Simulation summary

At the r²SCAN+rVV10 level, SiH2I2 adsorbed on clean Cu(111) (in-plane cell area 0.88 nm²) (remark: the adsorbed molecule has a nearly broken bond) shows a change in the cell's dipole moment on adsorption (positive if its positive end points outward) of 0.22 e Å, an adsorption-induced work function change of -0.44 eV, a zero-point vibrational energy correction to E_ads of -0.03 eV and a harmonic entropy change of adsorption, ΔS_ads(250 °C, 1 bar) of -165 J/(mol K).
According to rev-vdW-DF2, one Pd atom filling a single Si vacancy 4.9 Å beneath the Ni/Si-terminated (111) facet of NiSi (cell edges b₀ < a₀ < c₀) has a height h of Pd above the top atoms of the bare surface of -4.73 Å, an off-center displacement of Pd of 0.24 Å, a minimum Pd–Si interatomic distance of 2.48 Å, a minimum Pd–Ni interatomic distance of 2.52 Å, an AIM atomic charge q_Pd of -0.38 e and a largest atomic displacement in the host lattice of 0.45 Å.
According to ωB97M-V/SMD//B3LYP-D4 with no outer waters, aqueous [Sn(C2H4NO2)(H2O)2]⁺ (distorted seesaw, singlet, ligand bound by 1 amine N and 1 carboxyl O; ligand, in any protonation state: glycinate) has a Wiberg bond index between Sn and the carboxyl O of the ligand of 0.41, a WBI(Sn–N_amine) of 0.44, a lowest Sn–O(H2O) WBI of 0.19 and a max. WBI(Sn–OH2) of 0.33.
According to r²SCAN+rVV10//rev-vdW-DF2, SiCl2N(CH3)2* dissociation to N(CH3)2* + SiCl2* on Si-terminated WSi2(112) (tetragonal phase) (remark: not checked against measurements) has a reaction energy E_rxn, non-interacting separate adsorbates of 0.21 eV.
According to binary-encounter-Bethe (BEB) theory on Hartree-Fock orbitals with an ωB97M-V threshold, gaseous InMe2(NHMe) (name: dimethyl(methylamido)indium) (remark: not checked against measurements) has a total electron-impact ionization cross section Q_ion(50 eV) of 14.8 Å², a total electron-impact ionization cross section Q_ion(70 eV) of 15.7 Å², a total electron-impact ionization cross section Q_ion(100 eV) of 15.3 Å², a total electron-impact ionization cross section Q_ion(200 eV) of 12.3 Å², a total electron-impact ionization cross section Q_ion(500 eV) of 7.36 Å² and a total electron-impact ionization cross section Q_ion(1000 eV) of 4.51 Å².
According to HSE06 on r²SCAN+rVV10 geometries, cubic (B1) Al0.67Sc0.33N with 18.8% Mg on the cation sublattice and 6.25% compensating vacancies on the N sublattice (σ = 0, single SQS configuration, Al23Sc16Mg9N45) (remark: this method missed its lab check) has a calculated bandgap energy (counting any defect levels) of 1.87 eV.
According to HSE06 on r²SCAN+rVV10 geometries, polar orthorhombic (Pca21) ZrO2 with Sn on 12.5% of the cation sites (stress-free, one quasi-random Zr28Sn4O64 cell, uniform polarization reversal with oxygen crossing the cation planes, through Pbcm) has a calculated bandgap energy (at the transition state) of 5.27 eV.
According to HSE06, the complex formed by a substitutional Au atom and a substitutional B atom in diamond cubic silicon (Fd-3m, no. 227) (charge 0, spin 1, about C1 symmetry, nucleus: Si with 3 Si at 2.34 to 2.38 Å and 1 Au at 2.48 Å, 4.06 Å from the atom with the most spin) (remark: the ground state is unsure; the isotropic part lacks core polarization) has a ²⁹Si isotropic hyperfine coupling constant of -51.6 MHz and an axial spin-dipolar term b of the ²⁹Si A-tensor (A∥ = a_iso + 2b) of -12.0 MHz.
According to PBE0-D3(BJ)//ωB97X-D3(BJ), the gas-phase dissociative ionization e⁻ + HfF4(py) → HfF3(py)⁺ + F + 2 e⁻ (py: pyridine) (remark: not checked against measurements) has a thermodynamic threshold (T = 0 K) of 12.01 eV.
At the harmonic transition-state theory on r²SCAN+rVV10//rev-vdW-DF2 level, *SiCl2OCH(CH2N(CH3)2)(CH3) dissociation to *dmap + *SiCl2 on the Ni termination of δ-Ni2Si(100) (unit cell with b < a < c) (dmap: 1-dimethylamino-2-propoxide) (remark: the same calculation in rev-vdW-DF2 missed its lab check on barriers; the barrier may be too low, as DFT didn't follow the whole path) shows a log10 of the rate constant of the forward reaction in s⁻¹ at 200 °C of -1.4, a log10 of the rate constant of the forward reaction in s⁻¹ at 300 °C of 1.1, a log10 of the rate constant of the forward reaction in s⁻¹ at 400 °C of 2.8 and a log10 of the reverse reaction rate per site in s⁻¹ at unit coverages and 300 °C of 4.1.
At the r²SCAN level, the nearest metal to an H on metal at an O vacancy holding one H (charge -1; with two electrons trapped on metals) in amorphous InGaZnO4 with a low mass density of 5.24 g cm⁻³ (remark: such values missed their lab check; a learned potential made the glass; some sites may ionize in a larger cell; some sites include a lasting rearrangement of the glass; most sites are probably less stable than at charge +1) shows a mean abs(C_Q) of ⁷¹Ga for 15 sites with Ga as that atom of 17.7 MHz, a lowest gallium-71 quadrupolar coupling magnitude C_Q across 15 sites where the atom is gallium of 8.8 MHz, a greatest absolute value of e²qQ/h (C_Q) for ⁷¹Ga among 15 such sites occupied by gallium of 31.0 MHz, a ⁷¹Ga NMR C_Q magnitude spread (1σ, 15 sites where that atom is Ga) of 6.8 MHz, a size of the quadrupole coupling C_Q of ⁷¹Ga (mean over the 12 sites where it's bonded to 3 O and 1 H) of 18.7 MHz and a size of the quadrupole coupling C_Q of ⁷¹Ga (mean over the 3 sites where it's bonded to 4 O and 1 H) of 13.8 MHz.
At the r²SCAN-D4/SMD//B3LYP-D4 level, the aqueous cleavage of the Ga-P bond of Ga(OH)2(H2O)-PH2 (a cluster model of GaP) by acid hydrolysis with H3O⁺ (2 further explicit waters, etchant at 1 mol/L, hydrolysis) (remark: this method missed its lab check; a structure keeps a stray imaginary mode; includes the metal's uptake of water; the metal may hold too few waters) shows a ΔG(intermediate) vs. separated reactants (bond intact, no new ligand on the metal except H2O, 25 °C) of -11.7 kJ/mol.
According to transition-state theory on ωB97M-V//r²SCAN+rVV10, the reaction Ru(tmm)(CO)3 → Ru(tmm)(CO)2* + CO (Ru(tmm)(CO)3 = tricarbonyl(trimethylenemethane)ruthenium) at a full inhibitor layer of trimethoxy(phenyl)silane (bound by SiPh(OMe)3 + H* → SiC8H11O2* + CH4O; 2.1 per nm²), less one molecule per cell, on amorphous SiO2 surface with an OH density of 4.1 nm⁻² (A = 1.45 nm², P = 10 Pa) (remark: not checked against measurements; an unconfirmed saddle; one patch of a glass that a learned potential made; the reference layer relaxed to a lower form; the slab has a lower form; with estimated vibrations) has a log10 of the net turnover frequency in s⁻¹ at 150 °C, neglecting competing reactions of -12.2, a log10 of the net turnover frequency in s⁻¹ at 250 °C, neglecting competing reactions of -10.2 and a log10 of the net turnover frequency in s⁻¹ at 350 °C, neglecting competing reactions of -8.8.
According to HSE06 on r²SCAN+rVV10 geometries, (Y, Ta)-codoped t-HfO2 (P42/nmc) with dopants on 3.12% and 3.12% of cation sites, respectively (σ = 0, single SQS configuration, Hf30YTaO64) (remark: the same calculation in r2SCAN+rVV10 missed its lab check) has a relative energy (polar Pca2_1 phase = 0) of 68.1 meV per formula unit.
According to a mean-field microkinetic model on r²SCAN+rVV10//rev-vdW-DF2 (worse than guessing on published processes), thermal ALD of NiAl on Al/Ni-terminated NiAl(110) from Ni(acac)2, then Al(CH3CH(CH2)CH3)3 (doses: 10 Pa for 2 s then 100 Pa for 10 s, with 5 s purges, acac: acetylacetonate) (remark: this model missed its lab check; the model has no sink for the precursor's carbon, so any that stays limits growth; no growth of NiAl, with solid C favoured; that may be false, as this functional puts deposition too far uphill) has a net per-cycle Al growth at 400 °C of 0.00 atoms/nm² and a net per-cycle Ni growth at 400 °C of 0.00 atoms/nm².
According to HSE06 (partly with r²SCAN force constants) + T-matrix and Boltzmann transport, Mo replacing Hf in monoclinic hafnium dioxide (P21/c, no. 14) (charge state +2, free-carrier scattering neglected, defect concentration 1 × 10²⁰ cm⁻³, T = 300 K, RTA) (remark: the same calculation in r2SCAN missed its lab check on dopants that give free carriers; the defect's scattering is probably a little low; the host's anharmonic force constants fit less well than usual) has a vibrational frequency below which modes carry 50% of the phonon heat flux of 2.2 THz and a phonon mean free path Λ corresponding to a normalized cumulative thermal conductivity of 50% of 42 nm.